When an Ag-on-Zn substitution adjacent to an Al-on-Zn substitution (Ag_{Zn}–Al_{Zn}) in wurtzite ZnO (charge +1, C1 symmetry, local vibrational mode: the 7th highest of 8, in a phonon gap) is calculated with r2SCAN meta-GGA, the angle of the mode eigenvector to the crystallographic c axis at the defect's aluminum atom is 16 degrees.